Zn substituting for Al (13-fold site) in Ti6Ir7Al16 in Fm-3m (1 in 16) was studied in HSE06, where its substitution energy equals 1.25 eV. In(Ga) (site 1 of 3) in rhombohedral Ga₇Te₁₀ in R32, #155 (substitution level 1/14) was studied in PBEsol, where its substitution energy equals 0.10 eV. Cr(Ru) in hexagonal Ru₂B₃ in P6₃/mmc, #194 (substitution level 1/16) was studied in r2SCAN, where its substitution energy equals 0.42 eV. Cd(As) (site 2 of 2) in orpiment (arsenious sulfide) (substitution level 1/16) was studied in r2SCAN+D3(BJ), where its substitution energy equals 0.59 eV. Within AM05, H substituting for O in Zr3O in P6322 (1 in 6) (remark: doubtful: it includes the strain energy of another functional's geometry) is found to have a substitution energy of 5.24 eV. Within r2SCAN, Ag(In) in tetragonal Yb₂InGe₂ in P4/mbm, #127 (substitution level 1/6) is found to have a substitution energy of 0.36 eV. Within HSE06, Pb(Li) (site 1 of 2) in rhombohedral Li₂MgMnF₆ in R3, #146 (substitution level 1/8) (remark: doubtful: it includes the strain energy of another functional's geometry) is found to have a substitution energy of 6.01 eV. Fe(Pt) in tetragonal CaPtIn₅ in P4/mmm, #123 (substitution level 1/4) was studied in PET-OMat-S (machine-learned potential), where its substitution energy equals 1.98 eV. Within optB88-vdW, a vanadium atom occupying a molybdenum lattice site in hexagonal TiWMo₂Co₁₂ in P6̄m2, #187 (substitution level 1/6) (remark: doubtful: it includes the strain energy of another functional's geometry) is found to have a substitution energy of -0.52 eV. Bi substituting for Se (4-fold site) in Cr4TiSe8 in P-3m1 (1 in 16) was studied in rMS-RPBEl (remark: doubtful: it includes the strain energy of another functional's geometry), where its substitution energy equals 1.56 eV. Within SevenNet-l3i5 (machine-learned potential), Sb(P) (site 1 of 3) in rhombohedral AlB₄P₃As₂ in R3m, #160 (substitution level 1/12) is found to have a substitution energy of 1.43 eV. Within HSE06, Mn(Mg) in ilmenite-type magnesium metagermanate (substitution level 1/8) (remark: doubtful: it includes the strain energy of another functional's geometry) is found to have a substitution energy of 2.00 eV. P(S) (site 2 of 5) in a sheet of ZrSn₄S₁₀ (substitution level 1/20) was studied in r2SCAN, where its substitution energy equals 2.35 eV. Within PET-OMat-S (machine-learned potential), P substituting for B in NbPtB in Cmcm (1 in 10) is found to have a substitution energy of 0.63 eV. Se(Sn) in rock-salt stannous telluride (substitution level 1/16) was studied in SCAN (remark: doubtful: it includes the strain energy of another functional's geometry), where its substitution energy equals 1.38 eV. Sb(Pt) in A15 V₃Pt (substitution level 1/8) was studied in r2SCAN, where its substitution energy equals 0.98 eV. Sr(Ba) (site 2 of 3) in rhombohedral Ba₅La₃S₈ in R3̄m, #166 (substitution level 1/10) was studied in HSE06 (remark: doubtful: it includes the strain energy of another functional's geometry), where its substitution energy equals -0.15 eV. Sb(Te) in rhombohedral silver bismuth ditelluride in R3̄m, #166 (substitution level 1/14) was studied in LDA (remark: doubtful: it includes the strain energy of another functional's geometry), where its substitution energy equals 0.55 eV. Pt(Si) in tetragonal ditantalum silicide in I4/mcm, #140 (substitution level 1/8) was studied in PBEsol, where its substitution energy equals 0.50 eV. Within HSE06+D3(BJ), In(Sn) in monoclinic ZrSnS₂Se₂ in C2/m, #12 (substitution level 1/6) (remark: doubtful: it includes the strain energy of another functional's geometry) is found to have a substitution energy of 0.58 eV. Within HSE06, Li substituting for Hg (site 2 of 3) in Hg3Zn3SeTe5 in Pm (1 in 6) is found to have a substitution energy of -0.49 eV. Within r2SCAN, Bi(Sn) in hexagonal TaSnSe₂ in P6̄m2, #187 (substitution level 1/9) (remark: doubtful) is found to have a substitution energy of -0.05 eV. Within HSE06, Ba(La) in monoclinic LaPbO₂Cl in P2₁/m, #11 (substitution level 1/6) (remark: doubtful: it includes the strain energy of another functional's geometry) is found to have a substitution energy of 3.80 eV. Within HSE06, As(O) (site 2 of 2) in triclinic LiC₂HO₂ in P1̄, #2 (substitution level 1/16) (remark: doubtful: the cell isn't fully relaxed) is found to have a substitution energy of 5.53 eV. Within PET-OMat-S (machine-learned potential), Cu substituting for As in Ag3AsS4 in Pmn21 (1 in 4) is found to have a substitution energy of 1.56 eV. Cl(F) (site 2 of 3) in triclinic SbAuF₆ in P1̄, #2 (substitution level 1/24) was studied in MS-B86bl (remark: doubtful: it includes the strain energy of another functional's geometry), where its substitution energy equals 1.09 eV. Within r2SCAN+SOC, Cd(Mg) in tetragonal MgRh₂Pt in P4/mmm, #123 (substitution level 1/8) is found to have a substitution energy of 1.30 eV. Within r2SCAN, Zr(Ti) in tetragonal TiMo₂ in I4/mmm, #139 (substitution level 1/9) is found to have a substitution energy of 0.45 eV. Sb(Pb) (site 1 of 4) in trigonal ordered Pb₂SnSe₂.₅Te₀.₅ in P3m1, #156 (substitution level 1/12) was studied in r2SCAN+rVV10 (remark: doubtful: it includes the strain energy of another functional's geometry), where its substitution energy equals 1.57 eV. In(Sn) (site 3 of 3) in monoclinic AuCu₇Sn₈ in P2/m, #10 (substitution level 1/16) was studied in SOGGA (remark: doubtful: it includes the strain energy of another functional's geometry), where its substitution energy equals 0.15 eV. Pd(Pt) (site 3 of 4) in tetragonal HfPt₉Zn₂ in P4/mmm, #123 (substitution level 1/18) was studied in r2SCAN+rVV10, where its substitution energy equals 0.09 eV. Si(C) (site 2 of 2) in rhombohedral TiNbC in R3m, #160 (substitution level 1/8) was studied in LDA (remark: doubtful: it includes the strain energy of another functional's geometry), where its substitution energy equals 2.83 eV.